Calculated properties

compound & symmetry & method & remark & highest optical phonon frequency at Γ [1/cm] \\
\hline
TaNi7 & P-6m2 & MACE-MPA-0 (machine-learned potential) & without LO-TO splitting & 262 \\